Formula; Space group; System; Functional; Result
Zr₂CSn MAX phase; -; uniaxial [11-20] strain of +1.6%; PBE; "electronic DOS in a window of about ±0.2 eV centered on the Fermi energy 0.404 states/eV per atom; E_strain 2.486 meV atom⁻¹; uniaxial stress (+ tensile, − compressive) 2.881 GPa"
LuGaO₃; Cm; -; PBEsol; ΔHf -2.6 eV atom⁻¹